{"compound": "SnPbK₂GeSe₄", "space_group": "Cm", "method": "DFT-PBEsol", "formation energy referenced to the C2/m phases of K₂PbSn₂Se₄ and K₂PbGe₂Se₄ [meV/atom]": -3.114}